First-principles data

Ga2Al2S2TeSe3 in P1
functional: r2SCAN meta-GGA
enthalpy of formation: -0.84 eV/atom

CuAgB2Se4 in P-1
functional: GAM
enthalpy of formation: 0.08 eV/atom